Calculated properties

## InGaZnO4 in the amorphous state, reaction Ga-O + CH3OH → Ga-OCH3 + H-O of one molecule with one Ga-O bond, at a representative 2.01 Å Ga–O bond, attacked Ga coordinated by 5 O, leaving O by 2 Ga and 2 Zn at 89°, 106° and 126° to the bond
r2SCAN on r2SCAN+rVV10 geometries results
remark: the same calculation in r2SCAN+rVV10 missed its lab check on reaction energies; a learned potential made the glass; other bonds change too; the search is unsure in glasses with a metal; the molecule falls apart with no barrier; includes a lasting rearrangement of the glass
reaction energy ΔE referenced to the isolated molecule and the bare glass, negative if favorable: 1.87 eV

## hexagonal lanthanum oxide, hydrogen–silicon defect pair (H_i–Si_La), defect charge 0, Cs point symmetry
HSE06 at r2SCAN's lattice results
mean H–La distance over 3 neighbors of the defect H atom in a 70-site cell with one k-point: 2.490 Å
mean Si–O distance over 4 neighbors of the defect Si atom in a 70-site cell with one k-point: 1.649 Å

## α-cristobalite SiO2(101) with 4.9 single silanols per nm², band of the O-H stretch of OH bonded to Si (one mode per cell) at the reacting site after the step O-HfCl3* + glycol → O-HfCl2(OCH2CH2OH)* + HCl (earlier: HfCl4 binds at O-H and loses Cl as HCl), 1.6 nm² cell
PBEsol results
remark: such values missed their lab check in r2SCAN+rVV10; another conformer than in r2SCAN+rVV10; the product may have lower forms
harm. freq.: 3627 cm⁻¹

## hydroxylated m-HfO2(-111) (2.3 terminal OH nm⁻², 2.3 bridging OH nm⁻²), reaction O-H* + ZnCl2 → O-ZnCl* + HCl (first ligand exchange), cell area 1.31 nm²
HSE06-D3(BJ)//r2SCAN+rVV10 results
E_LUMO − E_vac of the slab after reaction, with any gaseous byproduct removed: -1.93 eV

## short-circuit capacitor model of (001) HfO2 in the monoclinic P21/c structure, contacted on both sides by IrO2(100) with O termination, 8 cation planes thick, clamped to the polar phase's lattice, twofold axis a along the polar phase's long axis, rutile IrO2 strained to fit the film, abrupt single-domain model
LDA on r2SCAN+rVV10 geometries results
remark: not checked against measurements; the electrode is strained by up to 5.1%; an electrode reconstructed; the reference film became distorted at an interface
excess energy over the otherwise identical capacitor with a polar film: 3 meV per formula unit
energy relative to the polar capacitor attributable to the two interfaces plus the field: 0.47 J m⁻²

## Cl/Ta(110) with 1.1 Cl atoms nm⁻² adsorbed on the originally clean surface, 0.92 nm² supercell
r2SCAN+rVV10 results
nbb,broken per simulation cell: 0

## HfZrO4 (P21), Ta on Hf's site, an ordered alloy
DD-RSH-CAM results
remark: spin-orbit coupling matters here, and is left out; less sure for a partly filled d or f shell; this method missed its lab check
(-2/-4) transition level above the valence band: 5.91 eV
(-2/-4) transition level below the conduction band: 0.81 eV

## AlH3Br* + ZrBr3* → ZrHBr3* + AlH2Br* on the Al-terminated (110) surface of D0₂₃ ZrAl3
RPBE//rev-vdW-DF2 results
remark: this method puts whole depositions too far uphill
ΔE_rxn (species adsorbed separately): -0.81 eV

## bare GaAs(110), etch step *GaCl + HCl(g) → *GaCl-Cl + H (on 1 As), where Cl is shared with Ga (HCl splitting its H-Cl bond; once the site has reacted with 1 HCl), 1.35 nm² cell
r2SCAN+rVV10 results
remark: the molecule first splits at other atoms; the saddle covers only a later part of the step
change in outward dipole moment per cell from the initial surface to the transition state: -0.04 e Å

## single Si adatom on R-3m CaSi2(11-20) with mixed Ca/Si termination, top atoms rearranged into the most stable geometry found in the bulk-terminated surface cell
PBEsol results
remark: the same calculation in r2SCAN missed its lab check on pure metals' adatoms; a lower path may exist; may depend on the cell's size; this form of the face wouldn't be stable in equilibrium
diffusion barrier Em along [1-10]: 0.90 eV
hopping barrier across [1-10]: 1.01 eV
diffusion barrier across [1-10] measured from the lowest-energy metastable state on the pathway: 0.97 eV

## interstitial H in amorphous In-Mg oxide (In:Mg = 5:1), mean over O sites bonded to 3 In
r2SCAN results
remark: a learned potential made the glass; not checked against measurements
energy relative to the average O site, charge +1: -0.21 eV

## beta-silicon nitride, oxygen–phosphorus defect pair (O_i–P_Si), total magnetization (μB): 1 for q = 0, 0 for q = -1
r2SCAN results
remark: it has rearranged away from the named sites; such values missed their lab check
energy released on relaxing charge state 0 from the equilibrium geometry of charge state -1 to its own: 0.74 eV
HR factor, q = 0, starting at the q = -1 geometry: 9.9
effective phonon energy at charge 0, 0/-1 configuration coordinate: 64 meV
energy released on relaxing charge state -1 from the equilibrium geometry of charge state 0 to its own: 0.89 eV
HR factor, q = -1, starting at the q = 0 geometry: 11
effective phonon energy at charge -1, 0/-1 configuration coordinate: 73 meV

## one additional F atom incorporated in an amorphous Ta4N matrix, single supercell, lowest-energy position, d(Ta) = 2.06, 2.16, 2.19 Å
r2SCAN results
remark: a most stable site has a host atom moved to another place, and a lower one may have been missed; a learned potential made the glass
lowest of the three F vibrational frequencies with host atoms fixed: 134 cm⁻¹
middle of the three F normal-mode frequencies in a rigid host: 350 cm⁻¹
highest of the three F vibrational frequencies with host atoms fixed: 505 cm⁻¹

## decomposition of *RhCl(PF3)2 to *RhCl(PF3) and *PF3 on CH3-modified Rh(211) (CH3 coverage 7.9 nm⁻²), supercell area of 1.78 nm²
optB88-vdW//rev-vdW-DF2 results
remark: the same calculation in rev-vdW-DF2 missed its lab check on clean surfaces' barriers; the layer rearranges into a higher form than its reference, and a lower one may exist; the search may have missed a lower arrangement of the layer; only an estimate, as no saddle converged
TS energy vs. gas-phase reactant: -0.68 eV

## lone Ag ad-atom on Zr(0001)
r2SCAN+rVV10 results
remark: this method missed its lab check on metal adatoms; the slab's magnetism may be an artefact
adatom adsorption energy E_ads (gas-phase atom as zero, negative if bound): -3.159 eV

## bare Si0.5Ge0.5(100), with buckled dimers (p(2×2)), Zr atom (bonded to 4 Cl, and to 2 Ge of the surface) of intact adsorbed ZrCl4, coverage 0.82 per nm²
r2SCAN+rVV10 results
remark: one random arrangement of the alloy
minimum bond distance r_min(Zr–Cl): 2.34 Å
Zr-Cl bond length (max): 2.59 Å
shortest Zr–Ge bond length to the surface: 2.96 Å
maximum bond length r_max(Zr–Ge_surf): 2.97 Å
Δz above the uppermost heavy atom of the adsorbate-free surface: 1.9 Å